Computed values

According to r2SCAN + transition-state theory with a kT/h prefactor, a near-interface O vacancy in HfO2/SiO2/strained Si0.75Ge0.25(001) (in-plane lattice constant of Si) (0.7 Å into the amorphous SiO2 from interface 1, the upper (001) face of Si0.75Ge0.25 against SiO2, total charge +1, reaction: among the atoms of Si-H-Si, a step that breaks Si-H and forms Si-Si and O-H) (remark: one path at one site in one model; a more direct path may be much lower; the products have a lower arrangement; not checked against measurements) has a common logarithm of the zero-point-corrected back-reaction rate in s⁻¹ at 125 °C of -1.4 and a common logarithm of the zero-point-corrected back-reaction rate in s⁻¹ at 400 °C of 4.7.
At the r2SCAN + transition-state theory with a kT/h prefactor level, an O vacancy near the amorphous-Al2O3/bixbyite-In2O3(001) interface (2.4 Å into the bixbyite In2O3 from interface 1, total charge +1, reaction: H in the O vacancy → the vacancy + H on a nearby anion) (remark: one path at one site in one model; the products have a lower arrangement; not checked against measurements) shows a common logarithm of the zero-point-corrected back-reaction rate in s⁻¹ at 125 °C of 6.3 and a common logarithm of the zero-point-corrected back-reaction rate in s⁻¹ at 400 °C of 9.2.
According to r2SCAN+rVV10 + transition-state theory with a kT/h prefactor, Si dangling bond back-bonded to two Si and one O near the interface of the HfO2/SiO2/Si(001) stack (0.6 Å into the Si from interface 1, the upper (001) face of Si against SiO2, total charge 0, reaction: Si• + NH3 → Si-NH2 + H) (remark: one path at one site in one model; the bonds that change differ from those named; the released atom ends up bonded, not free; may include a change elsewhere in the stack; the products have a lower arrangement; not checked against measurements) has a common logarithm of the zero-point-corrected back-reaction rate in s⁻¹ at 125 °C of 3.3 and a common logarithm of the zero-point-corrected back-reaction rate in s⁻¹ at 400 °C of 7.4.
At the HISS + transition-state theory with a kT/h prefactor level, near-interfacial V_O in an amorphous HfO2/SiO2 bilayer, both layers amorphous (5.4 Å into the amorphous SiO2 from interface 1, total charge 0, reaction: Si-Si + H2 → Si-H + H-Si) (remark: one path at one site in one model; the products have a lower arrangement; not checked against measurements) shows a common logarithm of the zero-point-corrected back-reaction rate in s⁻¹ at 125 °C of -9.9 and a common logarithm of the zero-point-corrected back-reaction rate in s⁻¹ at 400 °C of -0.3.
At the r2SCAN+rVV10 + transition-state theory with a kT/h prefactor level, regular Zn-O bond near the a-Al2O3/a-InGaZn4O7 interface (0.2 Å into the amorphous Al2O3 from interface 1, total charge 0, reaction: among the atoms of Zn-O + HF, a step that breaks Zn-O, O-H, O-Al, Al-O, Al-O, Al-O, Al-O and F-H and forms Ga-O, O-Al, O-Al, O-Al, Al-O, Al-F, Al-O, Al-O, Al-O, Al-F, Al-O and O-H) (remark: one path at one site in one model; a more direct path may be much lower; an end point may not be fully relaxed; more than one step, with one saddle converged; the products have a lower arrangement; not checked against measurements) shows a common logarithm of the zero-point-corrected back-reaction rate in s⁻¹ at 125 °C of 3.9 and a common logarithm of the zero-point-corrected back-reaction rate in s⁻¹ at 400 °C of 7.8.
According to r2SCAN+rVV10 + transition-state theory with a kT/h prefactor, a gallium dangling bond back-bonded to three nitrogen atoms near the interface of Al2O3 with the (0001) surface of Al0.25Ga0.75N (0.9 Å into the Al0.25Ga0.75N from interface 1, the Ga face, (0001), of Al0.25Ga0.75N against Al2O3, total charge 0, reaction: Ga-H + HF → Ga-F + H2) (remark: one path at one site in one model; an end point may not be fully relaxed; the products have a lower arrangement; not checked against measurements) has a common logarithm of the zero-point-corrected back-reaction rate in s⁻¹ at 125 °C of 2.4 and a common logarithm of the zero-point-corrected back-reaction rate in s⁻¹ at 400 °C of 6.9.
At the RPBE + transition-state theory with a kT/h prefactor level, near-interfacial V_O in an amorphous SiO2/InGaZnO4 bilayer, both layers amorphous (3.1 Å into the amorphous InGaZnO4 from interface 2, total charge 0, reaction: the O vacancy + H2 → 2 H on its cations) (remark: one path at one site in one model; an end point may not be fully relaxed; more than one step, with one saddle converged; the path dips below its end; not checked against measurements) shows a common logarithm of the zero-point-corrected back-reaction rate in s⁻¹ at 125 °C of 2.0 and a common logarithm of the zero-point-corrected back-reaction rate in s⁻¹ at 400 °C of 6.7.
At the HSE06 + transition-state theory with a kT/h prefactor level, an N vacancy in the near-interface region of Si3N4 on polar-face GaN (3.9 Å into the GaN from interface 1, the Ga face, (0001), of GaN against Si3N4, total charge +2, reaction: H in the N vacancy → the vacancy + H on a nearby anion) (remark: one path at one site in one model; a higher saddle may be missing; the products have a lower arrangement; not checked against measurements) shows a common logarithm of the zero-point-corrected back-reaction rate in s⁻¹ at 125 °C of 1.1 and a common logarithm of the zero-point-corrected back-reaction rate in s⁻¹ at 400 °C of 6.2.
At the HISS + transition-state theory with a kT/h prefactor level, a Si dangling bond (backed by three Si, a centre of the Pb family) near the interface of Si4O5N2 layer on Si(001) (0.9 Å into the Si from interface 1, total charge +1, reaction: Si-H → bare Si + H in a nearby bond) (remark: one path at one site in one model; the products have a lower arrangement; the same calculation in HSE06 missed its lab check) shows a common logarithm of the zero-point-corrected back-reaction rate in s⁻¹ at 125 °C of 6.8 and a common logarithm of the zero-point-corrected back-reaction rate in s⁻¹ at 400 °C of 9.5.
At the HISS + transition-state theory with a kT/h prefactor level, a Si-centred dangling bond with mixed Si₂Ge back-bonding in HfO2/SiO2/Si0.5Ge0.5(001) strained to Si (0.6 Å into the Si0.5Ge0.5 from interface 4, the lower (001) face of Si0.5Ge0.5 against SiO2, total charge 0, reaction: Si• + H2 → Si-H + H) (remark: one path at one site in one model; the released atom ends up bonded, not free; more than one step, with one saddle converged; the products have a lower arrangement; the same calculation in HSE06 missed its lab check) shows a common logarithm of the zero-point-corrected back-reaction rate in s⁻¹ at 125 °C of 5.2 and a common logarithm of the zero-point-corrected back-reaction rate in s⁻¹ at 400 °C of 8.6.
According to r2SCAN + transition-state theory with a kT/h prefactor, a regular O atom near the interface of amorphous Al2O3 on β-Ga2O3(-201) (3.4 Å into the amorphous Al2O3 from interface 2, total charge +1, reaction: O-H → H on another O, sought towards the channel's middle) (remark: one path at one site in one model; the products have a lower arrangement; not checked against measurements) has a common logarithm of the zero-point-corrected back-reaction rate in s⁻¹ at 125 °C of 10.9 and a common logarithm of the zero-point-corrected back-reaction rate in s⁻¹ at 400 °C of 11.9.
At the r2SCAN+rVV10 + transition-state theory with a kT/h prefactor level, near-interfacial V_O in an amorphous HfO2/InGaZn4O7 bilayer, both layers amorphous (1.8 Å into the amorphous HfO2 from interface 1, total charge 0, reaction: the O vacancy + H2 → 2 H on its cations) (remark: one path at one site in one model; may include a change elsewhere in the stack; not checked against measurements) shows a common logarithm of the zero-point-corrected back-reaction rate in s⁻¹ at 125 °C of -4.6 and a common logarithm of the zero-point-corrected back-reaction rate in s⁻¹ at 400 °C of 2.8.
At the HISS + transition-state theory with a kT/h prefactor level, near-interfacial V_O in an amorphous HfO2/InGaZnO4 bilayer, both layers amorphous (1.0 Å into the amorphous InGaZnO4 from interface 1, total charge +1, reaction: H in the O vacancy → the vacancy + H on a nearby anion) (remark: one path at one site in one model; may include a change elsewhere in the stack; the products have a lower arrangement; not checked against measurements) shows a common logarithm of the zero-point-corrected back-reaction rate in s⁻¹ at 125 °C of 2.2 and a common logarithm of the zero-point-corrected back-reaction rate in s⁻¹ at 400 °C of 6.8.
According to HISS + transition-state theory with a kT/h prefactor, an As_2O≡Ga• centre near the interface of Al2O3 on Ga-terminated GaAs(001) (0.8 Å into the GaAs from interface 1, the upper cation-terminated (001) face of GaAs against Al2O3, total charge +1, reaction: Ga-H → bare Ga + H in a nearby bond) (remark: one path at one site in one model; the bonds that change differ from those named; the products have a lower arrangement; not checked against measurements) has a common logarithm of the zero-point-corrected back-reaction rate in s⁻¹ at 125 °C of 10.2 and a common logarithm of the zero-point-corrected back-reaction rate in s⁻¹ at 400 °C of 11.6.
At the HISS + transition-state theory with a kT/h prefactor level, a Ge dangling bond (backed by two Ge and one Si) near the interface of SiO2 on relaxed Si0.25Ge0.75(001) (0.5 Å into the Si0.25Ge0.75 from interface 2, total charge +1, reaction: Ge-H + H in a bond of the channel → bare Ge + H2) (remark: one path at one site in one model; the same calculation in HSE06 missed its lab check) shows a common logarithm of the zero-point-corrected back-reaction rate in s⁻¹ at 125 °C of 3.0 and a common logarithm of the zero-point-corrected back-reaction rate in s⁻¹ at 400 °C of 7.3.
At the HISS + transition-state theory with a kT/h prefactor level, a Si dangling bond (backed by two Si and one Ge, a centre of the Pb family) near the interface of SiO2 on Si0.75Ge0.25(001) strained to Si (0.9 Å into the Si0.75Ge0.25 from interface 1, total charge +1, reaction: Si-H + H in a bond of the channel → bare Si + H2) (remark: one path at one site in one model; the same calculation in HSE06 missed its lab check) shows a common logarithm of the zero-point-corrected back-reaction rate in s⁻¹ at 125 °C of 5.4 and a common logarithm of the zero-point-corrected back-reaction rate in s⁻¹ at 400 °C of 8.7.